V2CdCl6 in C2/m; HISS (remark: not the ground state); computed electronic band gap: 4.41 eV
CaCu2In(001) surface in Pmma, d_slab = 14.3 Å; r2SCAN; computed electronic band gap: 0.00 eV
LaCe2Fe3Ge9 in Fmm2; HSE06; computed electronic band gap: 0.00 eV
Pd5CuGa6(010) surface in Cmmm, d_slab = 13.0 Å; HISS; computed electronic band gap: 0.00 eV
SrCuMnGe2(100) surface in I-4m2, d_slab = 4.2 Å; HISS; computed electronic band gap: 0.00 eV
Sn7C in P-4m2; r2SCAN; computed electronic band gap: 0.00 eV
InGa5Sb3BiAs2 in Pm; TPSS; computed electronic band gap: 0.00 eV
RbAuCdS2(001) surface in Pcca, d_slab = 13.9 Å; vdW-DF3-opt1; computed electronic band gap: 0.39 eV; vs measured: bulk RbAuCdS2 (orthorhombic): band gap = 2.81 eV